DFT results

1. MnCr6VTe12 (P312), (0001) surface: r2SCAN surface energy σ 0.35 J/m^2
2. MnFe6In4AlO18 (Pnnm, No. 58): r2SCAN+U+rVV10, by a search for non-collinear orders net magnetic moment (non-collinear calculation) 3.00 μB per formula unit
3. Sn2OS3 (C2/m): r2SCAN+rVV10 volume 20.2 Å3/atom
4. (1 1 0) Pa2ZnSi2 surface (P4/mbm, No. 127): r2SCAN work function 3.72 eV
5. TlInSiF6 (Fm-3m): r2SCAN+rVV10 net magnetic moment μ 0.00 Bohr magnetons per atom
6. Lu2Fe3Ru (P6_3/mmc, No. 194), double counting: fixed, kelvin: 600: PBEsol+DMFT at 600 K with a fixed double counting, paramagnetic DMFT spectral gap in the paramagnetic state 0.0 eV, ratio of the DMFT effective mass to the band mass 2.80, coefficient of the T-linear electronic heat capacity per formula unit in DMFT 96.2 mJ/(mol K²), largest dynamically screened local magnetic moment along a single axis in the paramagnetic phase (DMFT) 1.40 μ_B, largest DMFT instantaneous local moment m_inst along the spin quantisation axis 2.21 μ_B
7. MnTeCl6 (Pnn2): r2SCAN+rVV10 volume 24.9 Å3/atom
8. Y2Zn2TaN5 (Cmc2_1, No. 36): r2SCAN volume 14.1 Å3/atom
9. Sr9Ga20O34Cl10 (P-3, No. 147): r2SCANh formation enthalpy -2.36 eV/atom
10. Co3B2 (P4/mbm): r2SCAN modulus of rigidity (G) 96 GPa, Young's modulus E 258 GPa
11. TiMn4Al3 (R-3m, No. 166): r2SCAN crystallographic density D_x 5.09 g/cm^3, formation energy ΔE_cp relative to the most competing phases -1 meV per atom, atomisation energy per atom 3.87 eV/atom, total DOS at the Fermi energy 0.37 per eV per atom
12. BiGaO3 (Cmcm, No. 63): HSE06 theoretical electronic band gap 3.26 eV
13. TbInSiO5 (Imma, No. 74): r2SCAN (remark: 4f moments left out) net magnetic moment μ 0.00 Bohr magnetons per atom
14. Gd2NiMnO6 (P2_1/c, No. 14): r2SCAN+U K_0 188 GPa
15. TiMo4Ga2 (P2/c, No. 13): r2SCAN formation enthalpy -0.22 eV/atom
16. LiMgRhH6 (F-43m, No. 216): r2SCAN H2 removal energy averaged over the entire H2 content 0.89 eV per molecule, total releasable H2 content by weight 4.31 %
17. MgNi2Bi (P-3, No. 147): r2SCAN+rVV10 crystallographic density D_x 8.29 g/cm^3, formation energy ΔE_cp relative to the most competing phases 98 meV per atom, atomisation energy per atom 3.60 eV/atom, total DOS at the Fermi energy 0.56 per eV per atom
18. AlWO5 (P-42_1m, No. 113): r2SCAN+rVV10 maximum local magnetic moment 0.54 μ_B, net magnetization 0.00 T, magnitude of the spin polarisation P at the Fermi energy 0.00 %, energy by which FM order is favored over the best competing order -8 meV per magnetic atom
19. LiZrON (Pmmn, No. 59): r2SCAN+rVV10 crystallographic density D_x 4.91 g/cm^3, atomisation energy per atom 6.17 eV/atom
20. GeV2S5 (P21/m): r2SCAN+rVV10 volume 19.3 Å3/atom
21. Ge3WN4 (P1, No. 1): r2SCAN volume 13.4 Å3/atom
22. SrLaFeTcO6 (P4/mmm, No. 123): r2SCAN+U crystallographic density D_x 6.40 g/cm^3, formation energy ΔE_cp relative to the most competing phases 33 meV per atom
23. NaLi3Mo2Tc2O12 (Pn-3): r2SCAN K_0 156 GPa
24. Al8TaNb7O32 (P2): r2SCAN net magnetic moment μ 0.00 Bohr magnetons per atom